Computed values

We ran r²SCAN+rVV10 on monoclinic InMoO$_{4}$F (C2/m) (+1.5% uniaxial strain along [001]) (remark: doubtful: it relaxed to a cell whose proportions differ from the given one's by over 8%) and found that its strain-induced change in total energy is 0.082 meV/atom and its uniaxial tensile stress (negative in compression) is 0.136 GPa.
When zinc telluride (ZnTe) (+4.5% shear strain between [001] and [110]) is calculated with WC, the strain-induced change in total energy is 5.183 meV/atom and the τ is 1.287 GPa.
When cubic mercuric telluride (F$\bar{4}$3m) (-1% uniaxial strain along [111]) is calculated with SG4, the strain-induced change in total energy is 0.521 meV/atom and the uniaxial tensile stress (negative in compression) is -0.496 GPa.
When rhombohedral ordered SnSe$_{0.5}$S$_{1.5}$ (R$\bar{3}$m) (+2.4% biaxial strain in the (0001) plane) is calculated with MACE-MPA-0 (machine-learned potential), the strain-induced change in total energy is 7.092 meV/atom and the mean in-plane normal stress in the tension-positive convention is 1.814 GPa.
When tetragonal CsRbTe (P4/nmm) (-1.5% biaxial strain in the (001) plane) is calculated with r2SCAN meta-GGA, the strain-induced change in total energy is 1.522 meV/atom and the mean in-plane normal stress in the tension-positive convention is -0.293 GPa.
When 4H-carborundum (P6$_{3}$mc) (-0.5% biaxial strain in the (11-20) plane) is calculated with GFN1-xTB (tight binding), the strain-induced change in total energy is 0.811 meV/atom and the mean in-plane normal stress in the tension-positive convention is -2.307 GPa.
We ran DFT (PBEsol) on Sc2GaN3 (Immm) (+2.4% biaxial strain in the (001) plane) and found that its strain-induced change in total energy is 16.82 meV/atom and its mean in-plane normal stress in the tension-positive convention is 10.54 GPa.
When Ca4MgTe5 (Immm) (+1% biaxial strain in the (001) plane) is calculated with PET-OMat-S (machine-learned potential), the strain-induced change in total energy is 1.457 meV/atom and the mean in-plane normal stress in the tension-positive convention is 0.733 GPa.
When monoclinic Ba$_{2}$Cu$_{2}$Cd$_{2}$S$_{5}$ (C2/m) (+2% uniaxial strain along [001], other dimensions held) is calculated with DFT (PBEsol), the strain-induced change in total energy is 1.780 meV/atom and the uniaxial tensile stress (negative in compression) is 1.204 GPa.
We ran HSEsol on orthorhombic Ti$_{2}$GaGe$_{3}$ (Amm2) (+0.8% biaxial strain in the (001) plane) and found that its strain-induced change in total energy is 2.000 meV/atom and its mean in-plane normal stress in the tension-positive convention is 2.534 GPa.
We ran PET-OMat-S+D3(BJ) (machine-learned potential) on Sr3Ca3GeO8 (C2/m) (-3% biaxial strain in the (001) plane) and found that its strain-induced change in total energy is 22.57 meV/atom and its mean in-plane normal stress in the tension-positive convention is -8.294 GPa.
When rhombohedral CaHOF (R3m) (+1.6% biaxial strain in the (0001) plane, other dimensions held) is calculated with r2SCAN meta-GGA, the strain-induced change in total energy is 3.029 meV/atom and the mean in-plane normal stress in the tension-positive convention is 2.150 GPa.
We ran DFT (PBEsol) on rhombohedral thallium(I) hexafluoroantimonate (TlSbF$_{6}$) (R$\bar{3}$m) (+1.5% shear strain between [1-100] and [11-20]) and found that its strain-induced change in total energy is -0.931 meV/atom and its τ is 0.081 GPa.
We ran DFT-LDA on baddeleyite-type titania (P2$_{1}$/c) (+4.5% shear strain between [100] and [010]) and found that its strain-induced change in total energy is 9.002 meV/atom and its τ is 6.884 GPa.
We ran r2SCAN meta-GGA on hexagonal Ca$_{2}$Cu$_{2}$PAs (P$\bar{6}$m2) (+1.6% uniaxial strain along [1-100], other dimensions held) and found that its strain-induced change in total energy is 2.687 meV/atom and its uniaxial tensile stress (negative in compression) is 2.828 GPa.
We ran r2SCAN meta-GGA on tetragonal Pt$_{2}$Cu$_{5}$Ni (I4/mmm) (+1% biaxial strain in the (100) plane) and found that its strain-induced change in total energy is 2.333 meV/atom and its mean in-plane normal stress in the tension-positive convention is 3.032 GPa.
We ran DFT (PBEsol) on rhombohedral Mg$_{2}$CdZnO$_{4}$ (R3m) (+1% uniaxial strain along [0001]) and found that its strain-induced change in total energy is 0.709 meV/atom and its uniaxial tensile stress (negative in compression) is 2.504 GPa.
When monoclinic Tl$_{2}$HSBr (P2$_{1}$/m) (-1% uniaxial strain along [100]) is calculated with DFT (PBEsol), the strain-induced change in total energy is 0.131 meV/atom and the uniaxial tensile stress (negative in compression) is -0.173 GPa.
We ran DFT-LDA on calcia (CaO) (+1.6% uniaxial strain along [110]) and found that its strain-induced change in total energy is 2.102 meV/atom and its uniaxial tensile stress (negative in compression) is 3.214 GPa.
When Si7Ge9 (P3m1) (+2.4% uniaxial strain along [0001]) is calculated with DFT (PBEsol), the strain-induced change in total energy is 6.638 meV/atom and the uniaxial tensile stress (negative in compression) is 4.083 GPa.
When monoclinic RbCdClBr$_{2}$ (P2$_{1}$/m) (+1.5% biaxial strain in the (001) plane, other dimensions held) is calculated with r2SCAN meta-GGA, the strain-induced change in total energy is 1.664 meV/atom and the mean in-plane normal stress in the tension-positive convention is 0.521 GPa.
We ran DFT (PBEsol) on Cd3Hg2Se5 (R3m) (+1% biaxial strain in the (10-10) plane, other dimensions held) and found that its strain-induced change in total energy is 1.989 meV/atom and its mean in-plane normal stress in the tension-positive convention is 1.102 GPa.
When GaO (Imm2) (+1% uniaxial strain along [010], other dimensions held) is calculated with GFN1-xTB (tight binding), the strain-induced change in total energy is 0.630 meV/atom and the uniaxial tensile stress (negative in compression) is 1.225 GPa.
We ran DFT-LDA on gallium(III) antimonide (GaSb) (-3% biaxial strain in the (110) plane) and found that its strain-induced change in total energy is 19.49 meV/atom and its mean in-plane normal stress in the tension-positive convention is -3.838 GPa.